Formula	Symmetry	Case	Method	Elastic strain energy [meV/atom]	Average in-plane stress (tensile positive) [GPa]
GeSiN2O	No. 4	(100)-plane biaxial strain: +1.5%	r2SCAN meta-GGA	4.328	3.627